DFT results

beta-silicon nitride, iridium atom occupying a silicon lattice site (Ir_Si), +1 charge state, excluding phonon scattering by free carriers, isotropic average by r2SCAN + T-matrix and Boltzmann transport (remark: this method missed its lab check on dopants that give free carriers; the defect's scattering is probably a little low; rough, as it's largely extrapolated to long waves; this method makes the pure crystal's conductivity far too high) -> k_L (300 K, defect conc. 1e21 cm⁻³) 14.9 W m-1 K-1
wurtzite GaN (space group P63mc), Re on Ga's site, charge +2, 2 unpaired electrons, no free-carrier scattering, 1e20 defects/cm³, averaged over directions by HSE06 (partly with r2SCAN force constants) + T-matrix and Boltzmann transport (remark: the same calculation in r2SCAN missed its lab check on dopants that give free carriers; the defect's scattering is probably a little low; leaves out scattering by the defect's spin or reorientation; from a small supercell, whose images affect the defect strongly) -> LTC at 300 K with the defect modelled solely by changes in interatomic force constants 155 W m-1 K-1
indium gallium zinc oxide (space group R3m, No. 160), silicon atom occupying a zinc lattice site (Si_Zn), ordered model, q = +2, n_def = 1×10²⁰ cm⁻³, without phonon-carrier scattering by r2SCAN + T-matrix and Boltzmann transport (remark: this method missed its lab check on dopants that give free carriers; the defect's scattering is probably a little low; the real, disordered material conducts heat much less well) -> κ_ph(300 K) along c 12.9 W m-1 K-1
zinc-blende AlAs (space group F-43m), Cr on Al's site, charge -1, 4 unpaired electrons, no free-carrier scattering by HSE06 (partly with r2SCAN force constants) + T-matrix and Boltzmann transport (remark: the same calculation in r2SCAN missed its lab check on dopants that give free carriers; the defect's scattering is probably a little low; leaves out scattering by the defect's spin or reorientation; from a small supercell, whose images affect the defect strongly; the force constants are rough) -> lattice thermal conductivity at 300 K for a defect concentration of 1 × 10¹⁷ cm⁻³ 99.0 W m-1 K-1, lattice thermal conductivity (LTC) with 1 × 10^18 defects/cm^3 at T = 300 K 91.2 W m-1 K-1, lattice thermal conductivity at 300 K for a defect concentration of 1 × 10¹⁹ cm⁻³ 61.1 W m-1 K-1, κ_ph (T = 300 K, N_def = 1 × 10²⁰ cm⁻³) 23.0 W m-1 K-1, k_L (300 K, defect conc. 1e21 cm⁻³) 6.16 W m-1 K-1
wurtzite ZnO (space group P63mc), B on O's site, charge +3, B relaxed off the site, like an interstitial beside a vacancy, no free-carrier scattering, 1e20 defects/cm³, averaged over directions by PBEsol (partly with r2SCAN force constants) + T-matrix and Boltzmann transport (remark: the same calculation in r2SCAN missed its lab check on dopants that give free carriers; the defect's scattering is probably a little low; from a small supercell, whose images affect the defect strongly; the force constants are rough) -> LTC at 300 K with the defect modelled solely by changes in interatomic force constants 18.3 W m-1 K-1
α-gallium oxide (space group R-3c, No. 167), fluorine at an interstitial site (Fᵢ), N_defect = 1e20 cm^-3, charge state -1, free-carrier scattering omitted by PBEsol (partly with r2SCAN force constants) + T-matrix and Boltzmann transport (remark: the same calculation in r2SCAN missed its lab check on dopants that give free carriers; the defect's scattering is probably a little low) -> lattice thermal conductivity perpendicular to the c axis at 300 K 14.0 W m-1 K-1, κ_ph(300 K) along c 14.6 W m-1 K-1
zinc-blende GaAs (space group F-43m), Sn on As's site, charge +1, 2 unpaired electrons, no free-carrier scattering, 1e20 defects/cm³ by PBEsol (partly with r2SCAN force constants) + T-matrix and Boltzmann transport (remark: the same calculation in r2SCAN missed its lab check on dopants that give free carriers; the defect's scattering is probably a little low; leaves out scattering by the defect's spin or reorientation; rough, as its electronic state depends on the k-points) -> LTC at 300 K with the defect modelled solely by changes in interatomic force constants 23.5 W m-1 K-1
BN (space group F-43m), interstitial Cr, neutral by PBEsol (partly with r2SCAN force constants) + T-matrix and Boltzmann transport (remark: the same calculation in r2SCAN missed its lab check; may not be converged in the phonon mesh; rough, as it's largely extrapolated to long waves; from a small supercell, whose images affect the defect strongly; rough, as a distortion around the defect is nearly unstable) -> k_L (300 K, defect conc. 1e21 cm⁻³) 35.4 W m-1 K-1
monoclinic HfO2 (space group P21/c), interstitial Cu, charge +1, no free-carrier scattering, 1e20 defects/cm³, axes a < b < c by PBEsol (partly with r2SCAN force constants) + T-matrix and Boltzmann transport (remark: the same calculation in r2SCAN missed its lab check on dopants that give free carriers; the defect's scattering is probably a little low; the host's anharmonic force constants fit less well than usual) -> κ_ph (∥ a, 300 K) 11.3 W m-1 K-1, lattice contribution to the thermal conductivity along [010] at 300 K 13.0 W m-1 K-1, lattice thermal conductivity κ_L along c* at 300 K 9.83 W m-1 K-1
diamond (carbon), yttrium on a lattice site (Y_C), charge state +1, free-carrier scattering neglected by r2SCAN + T-matrix and Boltzmann transport (remark: this method missed its lab check on dopants that give free carriers; rough, as its electronic state depends on the k-points; rough, as a distortion around the defect is nearly unstable; its structure depends on the supercell's size) -> lattice thermal conductivity at 300 K for a defect concentration of 1 × 10¹⁷ cm⁻³ 2320 W m-1 K-1, lattice thermal conductivity (LTC) with 1 × 10^18 defects/cm^3 at T = 300 K 2130 W m-1 K-1, lattice thermal conductivity at 300 K for a defect concentration of 1 × 10¹⁹ cm⁻³ 1340 W m-1 K-1, κ_ph (T = 300 K, N_def = 1 × 10²⁰ cm⁻³) 385 W m-1 K-1
4H-SiC (space group P63mc), Cd on Si's site, 4H polytype, hexagonal (h) Si site, charge +1, 3 unpaired electrons, no free-carrier scattering, averaged over directions by PBEsol (partly with r2SCAN force constants) + T-matrix and Boltzmann transport (remark: the same calculation in r2SCAN missed its lab check on dopants that give free carriers; the defect's scattering is probably a little low; leaves out scattering by the defect's spin or reorientation; rough, as it's largely extrapolated to long waves; from a small supercell, whose images affect the defect strongly; sensitive to a small gap between the defect's levels) -> k_L (300 K, defect conc. 1e21 cm⁻³) 46.6 W m-1 K-1